Calculated properties

[PW91] WMoTe3Se, sheet (remark: doubtful): IP = 4.97 eV
[rev-vdW-DF2] CdSnS2 (space group R3m, no. 160), freestanding sheet, layer count 1 (remark: doubtful): IP = 6.44 eV
[DFT (LDA)] BiCuSeO(1 0 0) surface (space group P4/nmm, no. 129), thickness t = 3.9 Å: IP = 3.98 eV
[DFT (PBEsol)] PdF4 (palladium tetrafluoride) (space group I41md, no. 109), (1 0 0)-oriented surface, thickness t = 13.2 Å: IP = 8.75 eV
[DFT (PBEsol)] AsP(11-20) surface (space group R3m, no. 160), thickness t = 5.4 Å: IP = 5.00 eV
[DFT (PBEsol)] monoclinic GaAlO3 (space group C2/m), (100) surface, 17.7 Å film: IP = 7.11 eV
[DFT (PBE)] rock salt barium sulfide(1 1 0) surface (space group Fm-3m, no. 225), thickness t = 20.2 Å: IP = 3.70 eV; vs measured: BaS (cubic, Fm-3m): ionisation energy 4.9 eV (298 K, photoelectric threshold)
[TPSS] AlCl3 (aluminum chloride) (space group C2/m, no. 12), freestanding sheet, 2L: IP = 7.92 eV
[DFT (r2SCAN)] 4H-SiC (space group P63mc), (10-10) surface, 10.7 Å film, hydrogen-capped: IP = 5.20 eV
[DFT (LDA)] Al2NP(11-20) surface (space group R3m, no. 160), thickness t = 5.2 Å: IP = 5.32 eV
[DFT (r2SCAN)] Al5P3N2(11-20) surface (space group R3m, no. 160), thickness t = 5.4 Å: IP = 5.51 eV
[DFT (PBEsol)] BeZn3S3Se(11-20) surface (space group R3m, no. 160), thickness t = 7.5 Å: IP = 6.02 eV
[DFT (PBEsol)] InBP2 (space group R3m), (11-20) surface, 7.4 Å film: IP = 5.03 eV
[r2SCAN+rVV10] KLaTi2O6(1 0 0) surface (space group I-42m, no. 121), thickness t = 8.2 Å: IP = 6.44 eV
[DFT (PBE)] AlB2P2Sb (space group P3m1), (11-20) surface, 3.6 Å film: IP = 5.31 eV
[hybrid DFT (HSE06)] InCl (indium(I) chloride), film with its surfaces parallel to the (001) planes, with a thickness of about 9 Å: IP = 5.39 eV